DFT results

Calculations on the polar Pca2₁ phase of Hf0.5Zr0.5O2 with 6.25 cat.% Ba and compensating vacancies on 3.12% of O sites (clamped to the polar phase's (001) plane at 0% biaxial strain, in its own lowest orientation, one quasi-random Hf15Zr15Ba2O62 cell) with r2SCAN+rVV10 yield an effective coordination number of barium of 6.8, a mean bond length at Ba sites of 2.607 Å, an effective coordination number of hafnium of 6.6, a mean bond length at Hf sites of 2.127 Å, an effective coordination number of zirconium of 6.4 and a mean bond length at Zr sites of 2.138 Å.